{"formula": "Zr₂Ru₅ZnSi₂", "sg": "#127", "xc": "r2SCAN meta-GGA", "states at the Fermi level [per eV per atom]": 0.48}
{"formula": "MgZr2Au", "sg": "P4mm", "xc": "r2SCAN meta-GGA", "states at the Fermi level [per eV per atom]": 0.40}
{"formula": "Ag₃Au₄In", "sg": "#139", "xc": "r2SCAN meta-GGA", "states at the Fermi level [per eV per atom]": 0.25}
{"formula": "LiRh₂Zn₃", "sg": "#65", "xc": "r2SCAN meta-GGA", "states at the Fermi level [per eV per atom]": 0.25}
{"formula": "Ta₂NbSi₆", "sg": "#21", "xc": "r2SCAN meta-GGA", "states at the Fermi level [per eV per atom]": 0.32}
{"formula": "RhIn₆Bi₂", "sg": "#189", "xc": "r2SCAN+rVV10", "states at the Fermi level [per eV per atom]": 0.40}
{"formula": "ZrNiCuGa", "sg": "#216", "xc": "r2SCAN meta-GGA", "states at the Fermi level [per eV per atom]": 0.36}
{"formula": "Zr3CuAu2Al3", "sg": "P-62m", "xc": "r2SCAN meta-GGA", "states at the Fermi level [per eV per atom]": 0.37}
{"formula": "Mg₂GaAs", "sg": "#166", "xc": "r2SCAN meta-GGA", "states at the Fermi level [per eV per atom]": 0.25}
{"formula": "CaCo4As2", "sg": "P42/mnm", "xc": "r2SCAN meta-GGA", "states at the Fermi level [per eV per atom]": 0.70}
{"formula": "Ti2Ge", "sg": "P63/mmc", "xc": "r2SCAN meta-GGA", "states at the Fermi level [per eV per atom]": 0.084}
{"formula": "PdSb₄", "sg": "#14", "xc": "r2SCAN+rVV10", "states at the Fermi level [per eV per atom]": 0.35}
{"formula": "Y₂AgTe", "sg": "#63", "xc": "r2SCAN+rVV10", "states at the Fermi level [per eV per atom]": 0.57}
{"formula": "BaPt₆Ga₁₂", "sg": "#166", "xc": "r2SCAN meta-GGA", "states at the Fermi level [per eV per atom]": 0.22}
{"formula": "ordered Ba₀.₅Sr₀.₅IrSi", "sg": "#99", "xc": "r2SCAN+rVV10", "states at the Fermi level [per eV per atom]": 0.48}
{"formula": "CoRuAl₂", "sg": "#123", "xc": "r2SCAN meta-GGA", "states at the Fermi level [per eV per atom]": 0.48}
{"formula": "BaRh₂Sn₂", "sg": "#129", "xc": "r2SCAN meta-GGA", "states at the Fermi level [per eV per atom]": 0.67}
{"formula": "NbRhTe₂", "sg": "#14", "xc": "r2SCAN+rVV10", "states at the Fermi level [per eV per atom]": 0.32}
{"formula": "Hf₂Ni₉Ge", "sg": "#123", "xc": "r2SCAN meta-GGA", "states at the Fermi level [per eV per atom]": 0.15}
{"formula": "Mn4GaC2", "sg": "Cmcm", "xc": "r2SCAN meta-GGA", "states at the Fermi level [per eV per atom]": 0.38}
{"formula": "Co₂Ni₃Ir", "sg": "#65", "xc": "r2SCAN meta-GGA", "states at the Fermi level [per eV per atom]": 0.58}
{"formula": "Sc₃Rh₄As₄", "sg": "#71", "xc": "r2SCAN meta-GGA", "states at the Fermi level [per eV per atom]": 0.39}
{"formula": "FePd₈", "sg": "#139", "xc": "r2SCAN meta-GGA", "states at the Fermi level [per eV per atom]": 0.76}
{"formula": "Mg₈ZnGa₂", "sg": "#71", "xc": "r2SCAN meta-GGA", "states at the Fermi level [per eV per atom]": 0.31}